Computed values

compound & system & method & remark & shift of the lowest split CBM level upon doping [eV] & Bloch spectral weight of the lowest-lying level of the split CB edge [%] & shift of the second-lowest split CBM level upon doping [eV] & spectral weight of the second-lowest level of the split conduction band edge [%] & change in energy on doping of the third-lowest component of the split conduction band edge [eV] & third-lowest split CB-edge level spectral weight [%] \\
\hline
4H-SiC (P63mc) with Bi on 1.56% of the C sites (7.6×10²⁰ cm⁻³) & periodic array of neutral dopants, site beside 4 Si (hexagonal), at the undoped r2SCAN lattice, site symmetry 3m, no spin-orbit coupling & HSE06 on r²SCAN geometries & not checked against measurements; another form is close in energy, and other methods may prefer it & -0.505 & 19 & -0.101 & 11 & 0.020 & 65 \\